Computed values

OH-terminated amorphous SiO2 (4.1 OH nm⁻²), band of the umbrella of CH3 bonded to C (one mode per cell) at the reacting site before the step O-H* + O-Si(nPr)Cl2* → (O)2Si(nPr)Cl* + HCl (earlier: Si(nPr)Cl3 binds at O-H and loses Cl as HCl), 1.5 nm² cell | rev-vdW-DF2 (remark: not checked against measurements; one small patch, and a learned potential made the glass) | IR intensity per cell with the field normal to the surface: 0.0 km/mol